Calculated properties

Ni2Al5 (I4/mmm), +1.2% uniaxial strain along [110]
functional: GGA-PBE
remark: doubtful
total energy per atom referenced to zero strain: 0.755 meV per atom

rhombohedral TiHfBN (R3m, no. 160), +1% biaxial strain in the (0001) plane, other dimensions held
functional: GGA-PBE
electronic DOS in a window of about ±0.2 eV centered on the Fermi energy: 0.228 states/eV per atom
mean magnitude of the group velocity on the Fermi surface: 4.131 10⁵ m/s
total energy per atom referenced to zero strain: 3.567 meV per atom
average in-plane stress (σxx + σyy)/2 (tensile > 0): 4.911 GPa

WMoN2 (P-3m1)
functional: DFT-LDA
electronic DOS in a window of about ±0.4 eV centered on the Fermi energy: 0.365 states/eV per atom
energy measured from that of the P3m1 ordering with an unlike-pair fraction of 12%: 0.509 meV per atom

cubic cesium tin chloride
functional: r²SCAN
Voigt–Reuss–Hill shear modulus: 10.95 GPa
Young's modulus (Voigt–Reuss–Hill average): 28.79 GPa
elastic modulus C11: 57.37 GPa
elastic modulus C12: 10.04 GPa
elastic modulus C44: 6.16 GPa

monoclinic NiMnPd2O4 (P2/m, no. 10)
functional: GGA-PBEsol
mass density: 7.624 g/cc
mean nearest-neighbour distance: 1.935 Å
a: 4.954 Å
length of lattice vector b: 2.859 Å
unit cell dimension c: 6.216 Å
angle β between the conventional lattice vectors a and c: 105.0 degrees

ScTaO4 (Pc), at 3 GPa
functional: PBE0
calculated minimum direct energy gap: 5.474 eV

orthorhombic ordered AlP0.25As0.5Sb0.25 (Aem2, no. 39)
functional: PET-MAD-S 1.6+D3(BJ) (machine-learned potential)
bulk modulus B: 66 GPa

YScInN3 (P3m1)
functional: GGA-PBE
heat of formation: -1.1 eV atom⁻¹

Sr2HfTiO6 (Amm2), -2.4% biaxial strain in the (001) plane
functional: GGA-PBE
remark: doubtful
electron band mass: 2.25 mₑ

orthorhombic WMoO5 (Amm2, no. 38)
functional: CHGNet 0.3.0 (machine-learned potential)
frequency of the lowest Γ-point optical mode (negative values denote imaginary frequencies): -65.13 cm-1

trigonal NiSc5N6 (P-3m1, no. 164)
functional: GGA-PBEsol
remark: doubtful
electronic DOS in a window of about ±0.4 eV centered on the Fermi energy: 0.266 states/eV per atom
spin polarization around the Fermi energy: 68.50 %

hexagonal PbNi4BaSi2 (P-6m2, no. 187)
functional: GGA-PBE
electronic DOS in a window of about ±0.2 eV centered on the Fermi energy: 0.699 states/eV per atom